Calculated properties

Within r2SCAN meta-GGA, MgV8O9 (C2/m) is found to have a ferromagnetic stabilization energy relative to the lowest competing magnetic order of -387 meV per magnetic atom. As4MgMn4Zn (I-42m) was studied in r2SCAN+rVV10, where its ferromagnetic stabilization energy relative to the lowest competing magnetic order equals -456 meV per magnetic atom. Within r2SCAN+U, manganese(III) oxide (C2/c) is found to have a ferromagnetic stabilization energy relative to the lowest competing magnetic order of 4 meV per magnetic atom. Within r2SCAN meta-GGA, CsMn2N2 (I4/mmm) is found to have a ferromagnetic stabilization energy relative to the lowest competing magnetic order of -312 meV per magnetic atom. Within r2SCAN meta-GGA, CrLaS3 (Pnma) is found to have a ferromagnetic stabilization energy relative to the lowest competing magnetic order of -4 meV per magnetic atom. FO3Ti2 (Amm2) was studied in r2SCAN meta-GGA, where its ferromagnetic stabilization energy relative to the lowest competing magnetic order equals 16 meV per magnetic atom. CrNiO3 (R3c) was studied in r2SCAN+rVV10, where its ferromagnetic stabilization energy relative to the lowest competing magnetic order equals 25.6 meV per magnetic atom. F3FeHORb (Pnma) was studied in r2SCAN meta-GGA, where its ferromagnetic stabilization energy relative to the lowest competing magnetic order equals -150 meV per magnetic atom.